Computed values

Calculations on Hg(Ti) in rutile (titania) (charge state -1, total spin 1/2, approximate point group Ci (-1)) with PBEsol on HSE06 geometries (remark: this charge is never the stable one) yield a summed spin population Σρ(Hg) of 0.22 electrons, a summed spin population Σρ(O) of 0.76 electrons and a summed spin population Σρ(Ti) of 0.02 electrons.